crystal  space group  system  functional  remark  result  observed
rhombohedral Hf4IrCo3  No. 166  neutral missing cobalt atom (V_{Co}) (site 1 of 2), relative to the pure elements, supercell of 32 atoms  SevenNet-0 (machine-learned potential)  -  formation energy 1.12 eV  -
tetragonal CdF2 (cadmium fluoride)  No. 136  (1 1 0) face, film thickness 7.2 Å  r2SCAN+SOC  -  ionization energy 8.55 eV  CdF2 (Fm-3m): ionisation energy 11.7 eV (photoemission threshold, Ar-sputtered and annealed surface, UPS)
tetragonal LaYP2  No. 123  neutral missing phosphorus atom (V_{P}) (next to 2 La and 4 Y), relative to the pure elements, supercell of 32 atoms  DFT-HSE06  doubtful: it includes the strain energy of another functional's geometry  formation energy 3.25 eV  -
PtFeO2  -  (11-20) film, roughly 8 angstroms thick, using the ordered phase's crystallographic axes, outermost iron atoms replaced by nickel  vdW-DF2  -  work function 4.76 eV  -
hexagonal La3HfBi5  No. 193  -  DFT-r2SCAN  -  density of states within about 0.4 eV of the Fermi level 0.288 states/eV per atom  -
tetragonal YCuSi  No. 129  neutral missing yttrium atom (V_{Y}), 24 atoms/cell  DFT-HSE06  -  density of states within about 0.4 eV of the Fermi level 0.285 states/eV per atom  -
Bi5Sb7  -  (010) film, about 13 Å thick ({11-20} on the underlying hexagonal axes)  DFT-r2SCAN  -  electron affinity 4.12 eV  -
orthorhombic Mg2InCuAl3Ge2  No. 38  -  PBEsol+D3(BJ)  -  volume 17.1 Å³/atom  -